First-principles data

| compound | symmetry | method | result |
|---|---|---|---|
| KMg2Au4 | I4/mmm | GGA-PBE | ρ_calc 9.81 g/cm3; energy relative to the most stable decomposition products 106 meV/atom; cohesion energy 2.67 eV per atom; density of states at the Fermi energy 0.24 per eV per atom |
| CaTeO₃ (calcium tellurite) | P2₁/c | r²SCAN+rVV10 | ρ_calc 4.36 g/cm3; energy relative to the most stable decomposition products 20 meV/atom; cohesion energy 4.82 eV per atom |